Simulation summary

Q: What does r²SCAN+rVV10 give for a (110) slab of NiB [I41/amd, no. 141] (6.2 Å film)?
A: The density of states within about 0.2 eV of the Fermi energy is 0.428 states/eV per atom.

Q: What does DFT (r2SCAN) give for CuGeP2 [I-42d, no. 122]?
A: The density of states within about 0.2 eV of the Fermi energy is 0.490 states/eV per atom.

Q: What does DFT-PBEsol give for the (11-20) surface of WCr3Al2C2 [P3m1] (4.3 Å film)?
A: The density of states within about 0.2 eV of the Fermi energy is 0.664 states/eV per atom, the degree of spin polarisation around E_F is 12.95 % and the maximum site-projected spin moment is 1.310 μ_B.

Q: What does DFT (r2SCAN) give for a (101) slab of Rh2Co3 [I4/mmm, no. 139] (10.3 Å film)?
A: The density of states within about 0.2 eV of the Fermi energy is 1.092 states/eV per atom, the degree of spin polarisation around E_F is -42.95 % and the maximum site-projected spin moment is 2.093 μ_B.